r2SCAN+SOC run on CsPbBr2Cl (Cmc2_1) finished: mixing energy relative to CsPbBr3 and CsPbCl3 in the Cmcm structure = 4.845 meV per atom